We ran RPBE//rev-vdW-DF2 on the dissociation of Si(CH₃)₃(OC(CH₃)(CHC(CH₃)(O)))* into acac* and Si(CH₃)₃* on the Co(0001) surface (acac: acetylacetonate) (remark: not checked against measurements) and found that its reaction energy (each species adsorbed separately) is 0.06 eV.